Calculated properties

| Formula | Space group | Case | Method | Heat of solution of Nb [eV] | Heat of solution of Nb at saturation [eV] | Change of volume by one atom of Nb [Å³] |
|---|---|---|---|---|---|---|
| Sc<sub>2</sub>Zr<sub>3</sub>N<sub>4</sub> (scandium zirconium nitride) | P-3m1 | Nb as a dilute alloying solute | DFT (r2SCAN) | 0.40 | 0.40 | -4.5 |
| Mo<sub>4</sub>N<sub>3</sub> (molybdenum nitride) | Imm2 | Nb as a dilute alloying solute | DFT (r2SCAN) | -1.23 | 0.37 | 1.8 |